Simulation summary

At the PET-MAD-S 1.6 (machine-learned potential) level, orthorhombic N2STi2 (No. 36) (under 4 GPa) shows a volume of 16.8 A^3/atom.
According to DFT-PBEsol, In2AsAlN4 (I-4) has a volume of 14.0 A^3/atom.